Within PBEsol, In2Hg2Sr (I4/mmm, No. 139) (lattice fixed to that of SrHg2Al2) is found to have a density of states within about 0.2 eV of the Fermi energy of 0.320 states/eV per atom.
Si3C (Pmn21, No. 31) (under biaxial strain of -1% in the (100) plane) was studied in PBEsol, where its density of states within about 0.2 eV of the Fermi energy equals 0.101 states/eV per atom, its energy difference ΔE with respect to the unstrained lattice equals 2.405 meV atom⁻¹ and its average in-plane stress (σxx + σyy)/2 (tensile > 0) equals -2.977 GPa.
Within PBEsol, PdPt6Ti (P4/mmm, No. 123) (under biaxial strain of -2% in the (001) plane) is found to have a density of states within about 0.2 eV of the Fermi energy of 0.882 states/eV per atom and an average in-plane stress (σxx + σyy)/2 (tensile > 0) of -7.487 GPa.
Within r2SCAN, Ti2InC (R3m, No. 160) is found to have a density of states within about 0.2 eV of the Fermi energy of 0.295 states/eV per atom and a mean carrier speed at the Fermi energy of 4.630 10⁵ m/s.
Within PBEsol+SOC, ZnIrBa2O6 (Fm-3m, No. 225) ((001) in-plane biaxial strain of +2%, no out-of-plane cell relaxation) (remark: not the ground state) is found to have a density of states within about 0.2 eV of the Fermi energy of 0.471 states/eV per atom, a maximum atom-resolved spin moment of 0.924 μ_B and a maximum absolute local orbital moment of 0.090 μ_B.
Within rMS-RPBEl, Zn4HfMg (P6/mmm, No. 191) is found to have a density of states within about 0.2 eV of the Fermi energy of 0.292 states/eV per atom.
PtSrP (P-6m2, No. 187) was studied in PBEsol, where its density of states within about 0.2 eV of the Fermi energy equals 0.422 states/eV per atom and its mean carrier speed at the Fermi energy equals 6.627 10⁵ m/s.
Within HSE06, InFe3 (Pm-3m, No. 221) is found to have a density of states within about 0.2 eV of the Fermi energy of 0.636 states/eV per atom, a spin polarization ratio near the Fermi energy of -61.68 % and a maximum atom-resolved spin moment of 3.087 μ_B.
Within PBEsol, Au3Sc2Ca (P4/mmm, No. 123) is found to have a density of states within about 0.2 eV of the Fermi energy of 0.692 states/eV per atom, an isotropic shear modulus μ (Hill approximation) of 31.87 GPa, a Hill Young's modulus EH of 85.45 GPa, an elastic constant C11 of 114.7 GPa, an elastic constant C12 of 76.62 GPa and an elastic constant C13 of 70.99 GPa.
Within r2SCAN, Zn2AuCaSi (I4mm, No. 107) (-3.6% strain along [100], no Poisson relaxation) is found to have a density of states within about 0.2 eV of the Fermi energy of 0.300 states/eV per atom, an energy difference ΔE with respect to the unstrained lattice of 11.88 meV atom⁻¹ and a tension-positive uniaxial stress of -5.576 GPa.
HgZr2N (Cmcm, No. 63) (lattice fixed to that of Zr2ZnN) was studied in HSE06, where its density of states within about 0.2 eV of the Fermi energy equals 0.334 states/eV per atom.
Within LDA, GaZn2CaSi (I-4m2, No. 119) is found to have a density of states within about 0.2 eV of the Fermi energy of 0.215 states/eV per atom.
Within r2SCAN+rVV10, CrTiC2 (R3m, No. 160) is found to have a density of states within about 0.2 eV of the Fermi energy of 0.070 states/eV per atom.
NaCO3 (R-3c) was studied in r2SCAN (remark: doubtful: the average over energy may be far from the value at the Fermi level itself, and can even change the other way), where its density of states within about 0.2 eV of the Fermi energy equals 0.833 states/eV per atom.
InAu3 (Pmm2, No. 25) (lattice fixed to that of Au3Ag) was studied in LDA, where its density of states within about 0.2 eV of the Fermi energy equals 0.340 states/eV per atom and its mean carrier speed at the Fermi energy equals 9.286 10⁵ m/s.
Within r2SCAN, Sn2Si3 (Imm2) (at 1.5 GPa) is found to have a density of states within about 0.2 eV of the Fermi energy of 0.052 states/eV per atom.
Within WC, SnCu4Au (F-43m, No. 216) is found to have a density of states within about 0.2 eV of the Fermi energy of 0.361 states/eV per atom.
Within rSCAN, PdTe2 (P-3m1) (-1% uniaxial strain along [11-20]) is found to have a density of states within about 0.2 eV of the Fermi energy of 0.461 states/eV per atom and a mean carrier speed at the Fermi energy of 6.521 10⁵ m/s.
Within r2SCAN, ordered Mo0.5W1.5Ta (Cmm2, No. 35) is found to have a density of states within about 0.2 eV of the Fermi energy of 0.514 states/eV per atom, a Drude plasma energy ħω_p averaged over directions of 6.304 eV and a ⟨ρλ⟩ (orientational average) of 9.876 10⁻¹⁶ Ω m².
Within vdW-DF3-opt1, MgPd2Sc3 (P4/mmm, No. 123) (lattice fixed to that of Sc3Pd2Zn) (remark: doubtful: the average over energy may be far from the value at the Fermi level itself, and can even change the other way) is found to have a density of states within about 0.2 eV of the Fermi energy of 0.707 states/eV per atom.
Within r2SCAN+D3(BJ), beta-AuSe (C2/m, No. 12) (+1% [001] uniaxial strain) is found to have a density of states within about 0.2 eV of the Fermi energy of 0.052 states/eV per atom.
ordered Hf0.5Ti0.5V2 (F-43m, No. 216) was studied in PBEsol, where its density of states within about 0.2 eV of the Fermi energy equals 2.266 states/eV per atom.
Within sX-LDA, cubic NbC (+5.4% shear deformation between [110] and [001]) is found to have a density of states within about 0.2 eV of the Fermi energy of 0.307 states/eV per atom, a mean carrier speed at the Fermi energy of 9.505 10⁵ m/s, an energy difference ΔE with respect to the unstrained lattice of 17.52 meV atom⁻¹ and a shear stress of 10.25 GPa.
Within optB88-vdW, NbTiGeSi3 (C2) is found to have a density of states within about 0.2 eV of the Fermi energy of 0.271 states/eV per atom.